Calculated properties

LAK on r2SCAN geometries gives an In atom (with a share of the trapped electrons; neighbours O at 2.15, 2.17 and 2.22 Å; nearest metal In at 2.98 Å; 1.74 Å from the defect) at an O vacancy holding one H (charge -1; as H on metal; the missing O was bonded to 4 In; nearest metals In at 1.7 Å, In at 1.9 Å, In at 2.6 Å, In at 2.6 Å and In at 4.0 Å) in amorphous In-Ga-Zn oxide (In:Ga:Zn = 10:1:1) (remark: such values missed their lab check, which had only other elements; a learned potential made the glass; it may ionize in a larger cell; metals trap two of the electrons, and in HSE06 such forms are almost never as stable as charge +1) a quadrupole coupling C_Q of ¹¹⁵In of -293 MHz and a field-gradient asymmetry η of 0.62.
harmonic transition-state theory on r2SCAN+rVV10//rev-vdW-DF2 predicts that the reaction Al(C2H5)(Cp)* → Al(Cp)* + C2H5* on Al/Co-terminated CoAl(110) (remark: the same calculation in rev-vdW-DF2 missed its lab check on barriers; an adsorbate's ring lies on the surface, and has nearly left its metal; the slab's lower magnetic state isn't used) has a log10 of the forward rate constant in s⁻¹ (200 °C) of 0.6, a log10 of the forward rate constant in s⁻¹ (300 °C) of 2.5 and a log10 of the forward rate constant in s⁻¹ (400 °C) of 3.9.
HSE06 on r2SCAN geometries predicts that an In atom (bonded to 5 O; to 6 O without the defect; 2.33 Å from the defect) at an O vacancy (charge +2; the missing O was bonded to 2 In and 1 Ga; nearest metals In at 2.3 Å, In at 2.3 Å, Ga at 3.2 Å, Ga at 3.3 Å and Ga at 3.3 Å) in amorphous InGaZnO_x (In/Ga/Zn molar ratio 1/1/2) (remark: such values missed their lab check, which had only other elements; a learned potential made the glass; includes a lasting rearrangement of the glass) has a quadrupole coupling C_Q of ¹¹⁵In of 307 MHz.
PBEsol on HSE06 geometries gives a nearest-neighbor V_O–Y_Zr pair in m-zirconium dioxide (charge 0, spin 1/2, on the O site with 3 Zr at a mean 2.09 Å, about C1 symmetry, nucleus: O with 2 Zr at 2.03 to 2.07 Å and 1 Y at 2.24 Å, 3.67 Å from the atom with the most spin) an isotropic ¹⁷O hyperfine coupling a of -5.84 MHz, an axial ¹⁷O hyperfine coupling b (A∥ = a + 2b) of -1.52 MHz, a quadrupole coupling eQVzz/h of ¹⁷O of 1.17 MHz and a net spin on the atom (in its Voronoi cell) of 0.027 electrons.
r2SCAN with HSE06 band edges gives the Co_i defect in hexagonal lanthana (remark: a lower state may be missing; less sure for a partly filled d or f shell; r2SCAN misplaces the host's 4f levels; a charge may not be stable; the host's gap may be too narrow) a transition level above valence band (-1/-2) of 4.93 eV, a transition level below conduction band (-1/-2) of 0.36 eV, a transition level above valence band (-2/-3) of 5.00 eV and a transition level below conduction band (-2/-3) of 0.28 eV.
BEEF-vdW on rev-vdW-DF2 geometries predicts that an ordered monolayer of the thiol C11H24OS (R-SH → RS* + ½ H2, R = 11-hydroxyundecyl) on (111) face of bare nickel (grafting density 3.85 molecules/nm², 1 per simulation cell) (remark: this kind of calculation missed its lab check; such changes were mostly too negative) has a change in work function on coating of -1.35 eV.
LAK on r2SCAN geometries predicts that an O atom (neighbours In at 2.12 Å (which has 5 O), In at 2.13 Å (5 O), Zn at 2.21 Å (5 O), In at 2.36 Å (6 O); 2.03 Å from the defect) at an O vacancy holding one H (charge +1; as H on metal; the missing O was bonded to 4 In; nearest metals In at 2.0 Å, In at 2.3 Å, In at 2.5 Å, In at 2.9 Å and Zn at 3.4 Å) in amorphous In-Zn mixed oxide with a molar In-to-Zn ratio of 5:1 (remark: such values missed their lab check; a learned potential made the glass) has a quadrupole coupling C_Q of ¹⁷O of 3.06 MHz and a field-gradient asymmetry η of 0.85.
r2SCAN+rVV10 predicts that the band of the Al-O stretch of O bonded to Al and two Zn (mixed with the skeletal bend at Zn bonded to four O; one mode per cell) at the reacting site before the step O-AlCl2* + H2O → O-AlCl(OH)* + HCl (earlier: AlCl3 monomer binds at O-H and loses Cl as HCl) on a-InGaZnO4 (6.9 OH/nm²) (1.2 nm² per periodic cell) (remark: one small patch, and a learned potential made the glass) has a mean length of the stretching bonds of 1.727 Å, a Cartesian force constant between the bond's two atoms (along the bond) of 18.8 eV/Å² and a share of the named motion in the band of 57 %.
r2SCAN+rVV10 gives the reaction Hf* + 4 F* + 3 CH4(g) → Hf vacancy + HfF(CH3)3(g) + 3 HF(g) at a top Hf atom (originally bonded to 6 F) on HfF4 (-111) (1.78 nm² slab cell) (remark: this method missed its lab check on which materials etch) an overall reaction energy per atom removed of 10.20 eV.
DFT-HSE06 predicts that a-In-Al-O (In:Al = 2:1) containing an H_i defect (site mean, E_F set to the CBM, μ = ½E(H2)) (remark: a learned potential made the glass; not checked against measurements; some of its traps are shallow in r2SCAN, and may ionise in a larger cell) has a formation energy (charge -1) of 0.45 eV.
rev-vdW-DF2 gives the band of the symmetric N-H stretch of weakly hydrogen-bonded NH2 bonded to Hf and Si (one mode per cell) at the reacting site after the step N-H* + HfBr4 → N-HfBr3* + HBr on β-Si3N4(0001) with 6.0 NH2 and 6.0 NH per nm² (1.5 nm² cell) (remark: not checked against measurements; the product may have lower forms) an infrared intensity (per cell, field normal to the surface) of 0.1 km/mol.
DFT-HSE06 predicts that Ag on Si's site in diamond cubic Si (space group Fd-3m) (charge +1, spin 1, about Cs symmetry, nucleus: Si with 4 Si at 2.35 to 2.38 Å, 6.75 Å from the atom with the most spin, mean of 2 alike) (remark: the ground state is unsure; the isotropic part lacks core polarization) has an isotropic ²⁹Si hyperfine coupling a of -6.39 MHz and an axial ²⁹Si hyperfine coupling b (A∥ = a + 2b) of -1.60 MHz.
r2SCAN+rVV10 gives the reaction H2S(g) → SH* + H* (dissociative adsorption; SH goes to the In atom and H to the P atom) at two bonded surface atoms (bare In and bare P) on clean cation-polar (A) InP(111)-2×2 surface (in-plane supercell area 1.80 nm²) a length of the new S-In bond in the product of 2.45 Å and a length of the new H-P bond in the product of 1.42 Å.
r2SCAN-D4/SMD//B3LYP-D4 predicts that the cleavage of the Si–O bond by H3PO4 in water for the SiH2(GeH3)-OH cluster model of SiGe (microsolvated by 3 additional H2O, c(etchant) = 1 mol/L, direct path without an adduct) (remark: this method missed its lab check) has a Gibbs energy barrier at 25 °C (largest rise from the reactants or any minimum reached first) of 60.5 kJ/mol and a log10 of the Eyring rate per bond in s⁻¹ (25 °C, 1 mol/L of etchant) of 2.2.
r2SCAN with HSE06 band edges gives the Mo_i defect in zircon (ZrSiO4) (remark: a lower state may be missing; less sure for a partly filled d or f shell; an unsure finite-size correction; the host's gap may be too narrow) a transition level above valence band (+6/+5) of 0.73 eV, a transition level below conduction band (+6/+5) of 5.72 eV, a transition level above valence band (+5/+3) of 2.08 eV, a transition level below conduction band (+5/+3) of 4.37 eV, a transition level above valence band (+3/+2) of 2.87 eV and a transition level below conduction band (+3/+2) of 3.58 eV.
DFT-PBEsol predicts that polar orthorhombic (Pca21) HfO2 with Gd on 12.5% of the cation sites and compensating vacancies on 3.12% of the O sites (clamped to the polar phase's (111) plane at +2% biaxial strain, in its own lowest orientation, one quasi-random Hf28Gd4O62 cell) (remark: not checked against measurements; 4f levels left out) has a theoretical band gap (counting any defect levels) of 3.80 eV.
transition-state theory on ωB97M-V//r2SCAN+rVV10 with a CCSD(T) cluster correction gives the reaction O-H* + O-SbCl2* → (O)2SbCl* + HCl (later ligand exchange; following O-H* + SbCl3 → O-SbCl2* + HCl; the grafted Sb is bonded to one O of the surface) on amorphous SiO2 surface with an OH density of 4.1 nm⁻² (in-plane supercell area 1.45 nm²) (remark: r2SCAN+rVV10 missed its lab check on barriers; one patch of a glass that a learned potential made; this method's largest rise lies between other states) a log10 of the rate constant of crossing the barrier in s⁻¹ (100 °C) of -0.2, a log10 of the rate constant of crossing the barrier in s⁻¹ (200 °C) of 2.4, a log10 of the rate constant of crossing the barrier in s⁻¹ (300 °C) of 4.0 and a log10 of the rate constant of crossing the barrier in s⁻¹ (400 °C) of 5.2.
r2SCAN+rVV10//rev-vdW-DF2 predicts that the reaction SiCl4* → SiCl3* + Cl* on Ni/Si-terminated NiSi(111) precovered with 1.9 (EtCp) per nm² (1.54 nm² cell) (remark: the same calculation in rev-vdW-DF2 missed its lab check on clean surfaces' barriers; the clean surface's cell may differ in width) has an energy of the transition state less that on the clean surface, both relative to the gas of -0.02 eV.
rev-vdW-DF2 + harmonic transition-state theory predicts that inward diffusion of C at the stepped Rh(211) surface (1.4 C atoms/nm², from its most stable site on the surface to that up to 2.15 Å deep) (remark: this method missed its lab check) has a log10 of the rate constant in s⁻¹ (200 °C) of -3.6, a log10 of the rate constant in s⁻¹ (300 °C) of -0.7 and a log10 of the rate constant in s⁻¹ (400 °C) of 1.3.
DFT (LDA) predicts that wurtzite GaN with Ca on 25% of the cation sites and Sn on 25% of the cation sites (stress-free, one quasi-random Ga24Ca12Sn12N48 cell, uniform polarization reversal through the layered hexagonal structure) (remark: not checked against measurements) has a switching barrier of 213.8 meV per formula unit and an energy of the reversed state relative to the start, with the dopants left in place of 1.3 meV per formula unit.
r2SCAN ΔSCF on r2SCAN+rVV10 geometries gives a Cl atom (in Cl3H2NTa; bonded to Ta; accepting 2 H bonds from N; one of 3 alike) of the adsorbed product of the step N-TaCl4* + NH2 → N-TaCl3(NH2)* + Cl (earlier: TaCl5 binds at N-H and loses Cl as HCl) on θ-TaN(0001), with a full layer of NH in the places of the next N (at a coverage of 1.12/nm²) (remark: not checked against measurements; an idealized termination; the slab is probably too thin, so it may be 0.4 eV off; the product may have lower forms) a core-level Cl 2p3/2 binding-energy shift (relative to Cl bonded to Ta in gaseous TaCl5, a mean over 5 such atoms, after adding the adsorbate-free surface's work function) of -4.23 eV, an initial-state part of the Cl 2p3/2 shift (relative to Cl bonded to Ta in gaseous TaCl5, a mean over 5 such atoms, after adding the adsorbate-free surface's work function) of -2.56 eV and a final-state (screening) part of the Cl 2p3/2 shift (relative to Cl bonded to Ta in gaseous TaCl5, a mean over 5 such atoms, after adding the adsorbate-free surface's work function) of -1.67 eV.
DFT-HSE06 predicts that the Ni_i defect in alpha-aluminum oxide (charge +1, spin 1/2, about Ci symmetry, nucleus: Al with 6 O at 1.83 to 2.03 Å, 2.81 Å from the atom with the most spin, mean of 2 alike) (remark: the isotropic part lacks core polarization) has a principal ²⁷Al hyperfine value (smallest in size) of 0.60 MHz, a principal ²⁷Al hyperfine value (middle in size) of -1.90 MHz and a principal ²⁷Al hyperfine value (largest in size) of -2.05 MHz.
HISS predicts that interstitial H near the interface of amorphous Al2O3 on bixbyite In2O3(001) (2.3 Å into the bixbyite In2O3 from interface 1, bonded to 1 O at charge +1, bonded to 2 In at charge -1) (remark: one site in one model; its depth differs with its charge; the same calculation in HSE06 missed its lab check) has an effective correlation energy U (charge 0) of -4.00 eV.
r2SCAN+rVV10 gives the reaction SiH3* → SiH2* + H* (decomposition of an adsorbed fragment; the group's H moves to a surface Ge atom that is three or more bonds from its site, and its Si atom bonds to a surface Ge atom that is two bonds from its site) at the two atoms of one dimer (Ge-SiH3 and Ge-H) on otherwise clean Ge(001)-2×1 under +1.5% in-plane strain (in-plane supercell area 2.64 nm²) (remark: this method missed its lab check on barriers; a lower path may exist; other bonds change too; the products lie above the transition state; the saddle covers only part of the step) an activation barrier of 1.41 eV.